Simulation summary

NaNbO3 (space group Pm-3m) | vdW-DF-C09 (remark: doubtful) | me* 0.38 m₀
TiSiO4 (space group Cmmm) | revPBE | hole eff. mass (directional harmonic avg.) 1.974 m₀
rhombohedral Pt₄Au₃ (space group R3m, No. 160), uniaxial strain ∥ [0001]: +3% | PBE | computed electronic band gap 0.0 eV
orthorhombic Cd₂MnS₃ (space group Imm2, No. 44), uniaxial strain ∥ [010]: +0.75% | CHGNet 0.3.0+D3(BJ) (machine-learned potential) | total energy per atom referenced to zero strain 0.051 meV atom⁻¹ | uniaxial tensile stress (negative in compression) 0.175 GPa